Within PBE, AgScSe2 (space group I41/amd) (-1% uniaxial strain along [110]) is found to have a strain energy of 0.383 meV atom⁻¹ and a σ_uniaxial (tensile > 0) of -0.542 GPa.

Within PBEsol, Sn3Ge4Si3 (space group R3m) (+5.4% shear strain between [1-100] and [0001]) is found to have a strain energy of 7.880 meV atom⁻¹ and a shearing stress of 1.822 GPa.

Within PET-OMAD-S (machine-learned potential), Al3GaSc4N8 (space group No. 6) (+1% uniaxial deformation along [100]) is found to have a strain energy of 1.194 meV atom⁻¹ and a σ_uniaxial (tensile > 0) of 3.851 GPa.

Within LDA, CuHFCl (space group R3m) (-1% biaxial strain in the (0001) plane) is found to have a strain energy of 0.947 meV atom⁻¹ and an average in-plane stress (tensile positive) of -0.992 GPa.

HgNa2O2 (space group No. 139) (shear strain of +3.6% between the [100] and [001] directions) was studied in rSCAN, where its strain energy equals 0.779 meV atom⁻¹ and its shearing stress equals 0.449 GPa.

Within PBE, Al2BiLaO6 (space group No. 121) ((001) biaxial strain, ε = +1.2%) is found to have a strain energy of 2.698 meV atom⁻¹ and an average in-plane stress (tensile positive) of 3.358 GPa.

Within MACE-MPA-0+D3(BJ) (machine-learned potential), MoWS2Se2 (space group No. 6) ((001) plane strained biaxially by +3%, remaining dimensions unchanged) is found to have a strain energy of 26.18 meV atom⁻¹ and an average in-plane stress (tensile positive) of 6.799 GPa.

Within GFN1-xTB (tight binding), In2PAs (space group No. 160) ((0001) biaxial strain, ε = +1.5%) is found to have a strain energy of 3.723 meV atom⁻¹ and an average in-plane stress (tensile positive) of 1.448 GPa.

Ni2CoFe (space group No. 25) ((010) plane strained biaxially by +2.4%, remaining dimensions unchanged) was studied in PET-OMat-S (machine-learned potential), where its strain energy equals 15.08 meV atom⁻¹ and its average in-plane stress (tensile positive) equals 8.809 GPa.

Within PBEsol, β-Ga2O3 (space group C2/m) (+3% uniaxial strain along [010], other dimensions held) is found to have a strain energy of 8.877 meV atom⁻¹ and a σ_uniaxial (tensile > 0) of 9.163 GPa.

In3Sc3YN7 (space group No. 107) (shear strain of +1.8% between the [110] and [001] directions) was studied in PET-OMat-S (machine-learned potential), where its strain energy equals 1.584 meV atom⁻¹ and its shearing stress equals 2.200 GPa.

ZnGaInO4 (space group No. 160) (-1.5% uniaxial deformation along [0001]) was studied in CHGNet 0.3.0 (machine-learned potential), where its strain energy equals 1.175 meV atom⁻¹ and its σ_uniaxial (tensile > 0) equals -2.005 GPa.

Within PBE, Al2NP (space group R3m) (+0.75% biaxial strain in the (0001) plane) is found to have a strain energy of 1.196 meV atom⁻¹ and an average in-plane stress (tensile positive) of 1.692 GPa.

SiGeC2 (space group No. 187) ((10-10) biaxial strain, ε = -2.25%) was studied in LDA, where its strain energy equals 12.34 meV atom⁻¹ and its average in-plane stress (tensile positive) equals -5.728 GPa.

PdIrMn2 (space group No. 12) ((001) biaxial strain, ε = +1%) was studied in MACE-MPA-0 (machine-learned potential), where its strain energy equals 1.888 meV atom⁻¹ and its average in-plane stress (tensile positive) equals 2.026 GPa.

TiHfSr2O6 (space group No. 25) (shear strain of +3% between the [010] and [100] directions) was studied in PBEsol, where its strain energy equals 3.418 meV atom⁻¹ and its shearing stress equals 2.826 GPa.